Ti (P63/mmc), Ta on Ti's site at the prismatic ⟨a⟩ edge dislocation, Burgers vector 1/3⟨11-20⟩, line along [0001], glide plane (1-100), one defect per 9.2 Å of line by GGA-PBEsol (remark: the same calculation in r2SCAN missed its lab check in other metals) => segregation energy to the dislocation, sign chosen so that positive means attraction 0.20 eV
attack of water on SiF3-OAl(OH)2(H2O) (a cluster representing aluminum silicate) that breaks the Si–O bond in aqueous solution, 3 further explicit waters, in pure water, associative path by ωB97M-V/SMD//B3LYP-D4 (remark: this method missed its lab check; includes the metal's uptake of water; the metal may hold too few waters; forms with a further bridge, which can be much lower, were left out) => ΔG(separated reactants → product complex) at 25 °C 0.8 kJ/mol
a-InGaZnO4 with 6.9 surface OH sites per nm², band of the antisymmetric deformation of CH3 bonded to C (2 modes per cell) at the reacting site before the step O-H* + O-ZnEt* → (O)2Zn* + C2H6 (earlier: ZnEt2 binds at O-H and loses Et as C2H6), 1.2 nm² cell by GGA-PBEsol (remark: such values missed their lab check in r2SCAN+rVV10; one small patch, and a learned potential made the glass) => intensity-weighted ⟨ν̃_harm⟩ 1424 cm^-1
O3* → O2* + O* on Rh(111) already carrying 9.9 × 10¹⁴ CO/cm², 1.01 nm² cell by optB88-vdW//rev-vdW-DF2 (remark: not checked against measurements; it may split as it lands) => reaction energy with each species adsorbed separately -1.95 eV
carbon (Fd-3m), interstitial boron (B_i), net spin 0 μB at charge +1 and 1 μB at charge 0, in a metastable form at charge +1 by HSE (remark: such barriers missed their lab check, and real ones can be far lower) => classical hole-capture energy barrier from the crossing of the configuration-coordinate curves, initial charge 0 0.98 eV, activation barrier for capture of a hole at charge 0, Marcus model 1.71 eV
β-Ga2O3 (C2/m), F on O's site next to a vacancy of Ga, on the Ga site with 4 O neighbours at a mean 1.84 Å and the O site with 3 Ga neighbours at a mean 1.91 Å, net spin 1 μB at charge -1 and 0 μB at charge -2, in a metastable form at charge -1 by r²SCAN (remark: the host also self-traps holes; such energies were too low in their lab check) => vertical absorption energy for exciting a valence band electron to the defect at charge -1 1.82 eV
hafnium orthosilicate (I41/amd), hydrogen-yttrium pair (H_i–Y_Hf), charge +1, spin 1/2, about C1 symmetry, nucleus: Si with 4 O at 1.60 to 1.68 Å, 1.68 Å from the atom with the most spin by DD-PBE0 on HSE06 geometries (remark: the isotropic part lacks core polarization) => ²⁹Si Fermi contact term 22.2 MHz, A_dip(²⁹Si) (A∥ = A_iso + 2A_dip) -0.76 MHz
defect complex of N_O and H near the interface of amorphous HfO2 on amorphous InGa3Zn2O8, 0.6 Å into the amorphous InGa3Zn2O8 from interface 1 by HSE (remark: one site in one model; the passivant doesn't stay bonded at the defect; this method missed its lab check) => a_iso (14N, atom with the most spin, q = +3) 34.3 MHz
zircon (ZrSiO4), phosphorus-nitrogen pair (P_Si–N_O), charge -2, atom: N with 1 P at 1.57 Å and 2 Zr at 2.12 to 2.16 Å, part of the defect by r2SCAN ΔSCF (remark: such values missed their lab check) => N 1s core-level shift with respect to N_O in the -1 charge state 0.23 eV, N 1s initial-state CLS vs. N_O (q = -1) 0.19 eV, final-state relaxation contribution to the N 1s BE shift (reference: N on the O sublattice at charge -1) 0.04 eV
Ga3AlP4 (P-43m), Ce on Al's site, an ordered alloy by r²SCAN => nearest-neighbor Ce-P distance (charge state +1) 2.61 Å, magnitude of the Ce displacement from its lattice site for defect charge +1 0.93 Å, nearest-neighbor Ce-P distance (charge state 0) 2.72 Å, magnitude of the Ce displacement from its lattice site for defect charge 0 0.11 Å
substitutional In on an Hf site near the amorphous HfO2/amorphous InGaZn4O7 interface, 2.6 Å into the amorphous HfO2 from interface 1, at a site bonded to 7 O by HSE (remark: one site in one model; shallow levels aren't counted; includes a wider rearrangement of the stack) => stable charge state at the VBM of amorphous InGaZn4O7 1 e, stable charge state at the CBM of amorphous InGaZn4O7 -1 e
amorphous Hf2Si2O5N2, reaction Si-O + HCl → Si-Cl + H-O of one molecule with one Si-O bond, lowest found in a search over such bonds by rev-vdW-DF2 on r2SCAN+rVV10 geometries (remark: the same calculation in r2SCAN+rVV10 missed its lab check on reaction energies; a learned potential made the glass; the search is unsure in glasses with a metal; the attacked bond doesn't fully break) => product-state energy with the free molecule plus empty glass as the zero of energy (negative = more stable) -0.07 eV
bare ZrO2(-111) in the monoclinic phase, reaction Ti(NMe2)4 → Ti(NMe2)3* + NMe2* (dissociative adsorption), 1.33 nm² cell by r2SCAN+rVV10 => zero-point correction to the barrier height measured from the adsorbed reactants -0.01 eV, ZPE contribution to the barrier height measured from the separated reactants -0.02 eV, zero-point energy correction to the adsorption energy before reaction -0.01 eV, ZPE(product) − ZPE(separated reactants) -0.01 eV
S transport along the Σ5 (001) twist grain boundary in fcc Cu by GGA-PBEsol (remark: the same calculation in r2SCAN missed its lab check) => energy of the segregated solute minus that at its most stable site in bulk Cu -0.64 eV
a-SiO2 with 4.1 surface OH sites per nm², band of the twist of CH2 bonded to two C (one mode per cell) at the reacting site after the step O-H* + O-Si(nPr)Cl2* → (O)2Si(nPr)Cl* + HCl (earlier: Si(nPr)Cl3 binds at O-H and loses Cl as HCl), 1.5 nm² cell by r2SCAN+rVV10 (remark: one small patch, and a learned potential made the glass; the product may have lower forms) => relative weight of the specified vibration in the band 72 %
amorphous In-Ga-O with In:Ga = 3:1, In atom (bonded to 6 O; 3.52 Å from the defect) at an O vacancy holding one H (charge +1; as H on metal; the missing O was bonded to 4 In; nearest metals In at 2.2 Å, In at 2.4 Å, In at 2.6 Å, In at 2.7 Å and Ga at 2.9 Å) by LAK on r2SCAN geometries (remark: such values missed their lab check, which had only other elements; a learned potential made the glass) => C_Q (e²qQ/h) of ¹¹⁵In 169 MHz